- the gas-phase dissociative ionization e⁻ + MoOCl(OiPr) → MoO(OiPr)⁺ + Cl + 2 e⁻: PBE0-D3(BJ)//ωB97X-D3(BJ) (remark: not checked against measurements) thermochemical threshold energy at 0 K 11.84 eV
- H⁻ production by DEA to gas-phase RuHCl3 with RuCl3 as the neutral fragment: ωB97M-V//ωB97X-D3(BJ) (remark: not checked against measurements; a ground state's spin is unsure) thermochemical threshold energy at 0 K 1.57 eV
- the gas-phase ion-pair formation e⁻ + RhMeCl → RhMe⁺ + Cl⁻ + e⁻: B2GP-PLYP-D3(BJ)//ωB97X-D3(BJ) (remark: not checked against measurements; spin-contaminated) thermochemical threshold energy at 0 K 7.79 eV
- gas-phase ion-pair dissociation e⁻ + PtOCl → PtCl⁺ + O⁻ + e⁻: CCSD(T)//ωB97X-D3(BJ) (remark: not checked against measurements; some of this molecule's thresholds have a large triples correction; a ground state's spin is unsure) thermochemical threshold energy at 0 K 12.24 eV
- the gas-phase dissociative electron attachment e⁻ + AlF2(NH2) → AlF2⁻ + NH2: CCSD(T)//ωB97X-D3(BJ) (remark: not checked against measurements) thermochemical threshold energy at 0 K 2.63 eV
- the gas-phase dissociative electron attachment e⁻ + WF5(NHMe) → WF5 + NHMe⁻: PBE0-D3(BJ)//ωB97X-D3(BJ) (remark: not checked against measurements) thermochemical threshold energy at 0 K 2.95 eV
- process BOCl2(g) + e⁻ → BOCl(g) + Cl⁺(g) + 2e⁻: r2SCAN-D4//ωB97X-D3(BJ) (remark: not checked against measurements) thermochemical threshold energy at 0 K 14.40 eV
- gas-phase ion-pair formation e⁻ + 1-C4H8 → allyl⁺ + CH3⁻ + e⁻, parent molecule: 1-butene, allyl: allyl radical: B2GP-PLYP-D3(BJ)//ωB97X-D3(BJ) (remark: not checked against measurements) thermochemical threshold energy at 0 K 11.11 eV
- gas-phase dissociative ionization e⁻ + IrMeCl2 → IrCl2 + CH3⁺ + 2 e⁻: CCSD(T)//ωB97X-D3(BJ) (remark: not checked against measurements) thermochemical threshold energy at 0 K 12.16 eV
- gas-phase dissociative ionization e⁻ + InF3(PMe3) → InF3⁺ + PMe3 + 2 e⁻: r2SCAN-D4//ωB97X-D3(BJ) (remark: not checked against measurements) thermochemical threshold energy at 0 K 14.25 eV
- gas-phase dissociative electron attachment e⁻ + GeMe3(OH) → GeMe2(OH) + CH3⁻: PBE0-D3(BJ)//ωB97X-D3(BJ) (remark: not checked against measurements) thermochemical threshold energy at 0 K 3.38 eV
- gas-phase ion-pair formation e⁻ + AlCpCl → AlCl⁺ + Cp⁻ + e⁻: CCSD(T)//ωB97X-D3(BJ) (remark: not checked against measurements) thermochemical threshold energy at 0 K 8.98 eV
- the gas-phase dissociative electron attachment e⁻ + MoCl(NCMe) → Mo(NCMe) + Cl⁻, NCMe: acetonitrile: r2SCAN-D4//ωB97X-D3(BJ) (remark: not checked against measurements; a ground state's spin is unsure) thermochemical threshold energy at 0 K 0.94 eV
- electron-induced dipolar dissociation (DD) of an isolated FeBr molecule into Fe⁺ and Br⁻: B2GP-PLYP-D3(BJ)//ωB97X-D3(BJ) (remark: not checked against measurements; a ground state's spin is unsure) thermochemical threshold energy at 0 K 7.37 eV
- gas-phase dissociative ionization e⁻ + BBr3(NCMe) → BBr2(NCMe)⁺ + Br + 2 e⁻, NCMe: acetonitrile: r2SCAN-D4//ωB97X-D3(BJ) (remark: not checked against measurements) thermochemical threshold energy at 0 K 9.25 eV
- reaction GeCl2(CO)(g) + e⁻ → GeCl2⁺(g) + CO(g) + 2e⁻: PBE0-D3(BJ)//ωB97X-D3(BJ) (remark: not checked against measurements) thermochemical threshold energy at 0 K 10.19 eV
- gas-phase ion-pair formation e⁻ + EtPO3H2 → CH3CHP(O)(OH)2⁺ (rearranged) + H⁻ + e⁻, parent molecule: ethylphosphonic acid: B2GP-PLYP-D3(BJ)//ωB97X-D3(BJ) (remark: not checked against measurements) thermochemical threshold energy at 0 K 9.98 eV
- the gas-phase dissociative ionization e⁻ + IrFCl → IrF + Cl⁺ + 2 e⁻: r2SCAN-D4//ωB97X-D3(BJ) (remark: not checked against measurements; includes a large, rough spin-orbit shift) thermochemical threshold energy at 0 K 17.30 eV
- ionizing electron–Cr(OH)2 collision producing Cr(OH) + OH⁺ + 2e in the gas phase: CCSD(T)//ωB97X-D3(BJ) (remark: not checked against measurements) thermochemical threshold energy at 0 K 17.24 eV
- gas-phase dissociative ionization e⁻ + Zr(iPr)(OMe)3 → Zr(OMe)3⁺ + iPr + 2 e⁻: B2GP-PLYP-D3(BJ)//ωB97X-D3(BJ) (remark: not checked against measurements) thermochemical threshold energy at 0 K 8.50 eV
- the gas-phase dissociative electron attachment e⁻ + AlMe(SH) → Al(SH) + CH3⁻: CCSD(T)//ωB97X-D3(BJ) (remark: not checked against measurements) thermochemical threshold energy at 0 K 1.61 eV
- gas-phase electron–GeHF collision process yielding the GeF⁺ fragment ion, a neutral H atom and 2 free electrons: r2SCAN-D4//ωB97X-D3(BJ) (remark: not checked against measurements) thermochemical threshold energy at 0 K 10.39 eV
- H⁻ production by DEA to gas-phase InHI with InI as the neutral fragment: B2GP-PLYP-D3(BJ)//ωB97X-D3(BJ) (remark: not checked against measurements) thermochemical threshold energy at 0 K 0.20 eV
- gas-phase dissociative ionization e⁻ + Mg(NEtMe)(OH) → Mg(NEtMe) + OH⁺ + 2 e⁻: PBE0-D3(BJ)//ωB97X-D3(BJ) (remark: not checked against measurements) thermochemical threshold energy at 0 K 17.40 eV
- gas-phase dissociative ionization e⁻ + HfCpCl3 → HfCl3 + Cp⁺ + 2 e⁻: ωB97M-V//ωB97X-D3(BJ) (remark: not checked against measurements) thermochemical threshold energy at 0 K 12.87 eV
- gas-phase dissociative electron attachment e⁻ + HfCpBr2 → HfBr2⁻ + Cp: PBE0-D3(BJ)//ωB97X-D3(BJ) (remark: not checked against measurements) thermochemical threshold energy at 0 K 3.38 eV
- gas-phase dissociative electron attachment e⁻ + SiPhF3 → SiPhF2 + F⁻: ωB97M-V//ωB97X-D3(BJ) (remark: not checked against measurements) thermochemical threshold energy at 0 K 3.69 eV
- H⁻ production by DEA to gas-phase SeH(SiH3) with Se(SiH3) as the neutral fragment: ωB97M-V//ωB97X-D3(BJ) (remark: not checked against measurements) thermochemical threshold energy at 0 K 2.45 eV
- gas-phase dissociative electron attachment e⁻ + IrCp(CO)(NCMe) → Ir(CO)(NCMe)⁻ + Cp, NCMe: acetonitrile: B2GP-PLYP-D3(BJ)//ωB97X-D3(BJ) (remark: not checked against measurements; a ground state's spin is unsure) thermochemical threshold energy at 0 K 2.49 eV
- the gas-phase dissociative ionization e⁻ + AlH(PH3) → Al(PH3)⁺ + H + 2 e⁻: PBE0-D3(BJ)//ωB97X-D3(BJ) (remark: not checked against measurements) thermochemical threshold energy at 0 K 8.34 eV
- gas-phase electron–AlFBr2 collision process yielding the AlFBr⁺ fragment ion, a neutral Br atom and 2 free electrons: r2SCAN-D4//ωB97X-D3(BJ) (remark: not checked against measurements) thermochemical threshold energy at 0 K 12.35 eV
- gas-phase dissociative electron attachment e⁻ + SiF(OEt) → Si(OEt)⁻ + F: r2SCAN-D4//ωB97X-D3(BJ) (remark: not checked against measurements) thermochemical threshold energy at 0 K 5.78 eV